1. (10-11) hcp yttrium surface (space group P6_3/mmc, hexagonal), Y-terminated, with Y beneath: DFT-r2SCAN moment within spheres of topmost atoms (Y) 0.52 μB
2. Co2TiGa (space group Fm-3m), (100) surface, ending in half a plane of Co over TiGa: DFT-r2SCAN moment within spheres of topmost atoms (Co) 1.50 μB
3. (011) monoclinic Co2NbB surface (space group P2_1/c, monoclinic), Co-terminated, with B beneath: DFT-r2SCAN moment within spheres of topmost atoms (Co) 1.59 μB
4. Cu2MnGeSe4 (space group Pmn21), (010) surface, ending in 2 Se over 2 Cu: DFT-r2SCAN moment within spheres of topmost atoms (Mn) 4.26 μB
5. (021) orthorhombic NpSi surface (space group Cmcm, orthorhombic), Np-terminated, with Si beneath: DFT-r2SCAN moment within spheres of topmost atoms (Np) 3.82 μB
6. (10-11) rhombohedral Ni9Mg2Ce surface (space group R-3m, rhombohedral), terminated by a half layer of Ce, with Ni beneath: DFT-r2SCAN moment within spheres of topmost atoms (Ce) 0.91 μB
7. (100) cubic AlMoFe2 surface (space group Fm-3m, cubic), terminated by a half layer of Fe, with MoAl beneath: DFT-r2SCAN moment within spheres of topmost atoms (Fe) 2.89 μB
8. EuPd2Si2 (space group I4/mmm), (101) surface, ending in half a plane of Eu over Pd: DFT-r2SCAN moment within spheres of topmost atoms (Eu) 6.88 μB
9. (100) tetragonal OsCoSr2O6 surface, terminated by a half layer of O, with a half layer of O and Sr2CoOsO2 beneath: DFT-r2SCAN moment within spheres of topmost atoms (Os) 0.66 μB, moment within spheres of topmost atoms (Co) 2.43 μB
10. (2-1-11) trigonal Mn2Na14O9 surface (space group P-3, trigonal), Na-terminated, with Na and Na3Mn beneath: r2SCAN+U moment within spheres of topmost atoms (Mn) 3.86 μB
11. CoSO4 (space group Pnma), (110) surface, ending in O over O: r2SCAN+U moment within spheres of topmost atoms (Co) 2.55 μB
12. (110) orthorhombic Tl2MnF5·H2O surface (space group Cmcm, orthorhombic), terminated by a half layer of Tl, with O beneath: r2SCAN+U+rVV10 moment within spheres of topmost atoms (Mn) 3.28 μB
13. (001) orthorhombic IrSr2O5 surface (space group Pnma, orthorhombic), SrO-terminated, with 2 O beneath: DFT-r2SCAN moment within spheres of topmost atoms (Ir) 1.04 μB
14. (102) triclinic V3BaO8 surface (space group P-1, triclinic), terminated by a half layer of O, with O beneath: r2SCAN+U moment within spheres of topmost atoms (V) 0.02 μB
15. (11-3) monoclinic OsPr2NaO6 surface (space group P2_1/c, monoclinic), O-terminated, with 2 O beneath: DFT-r2SCAN (remark: 4f moments left out) moment within spheres of topmost atoms (Os) 1.19 μB
16. Fe6GeSi (space group P4/mmm), (101) surface, ending in half a plane of Fe over 2 Fe and GeSi: DFT-r2SCAN moment within spheres of topmost atoms (Fe) 2.88 μB